## alpha-Mg3Bi2 (space group P-3m1)
HSE06 hybrid DFT results
computed minimum direct band gap: 0.31 eV

## VNb2EuN4 (space group P-3m1)
r2SCAN meta-GGA results
net magnetization: 1.01 μB/atom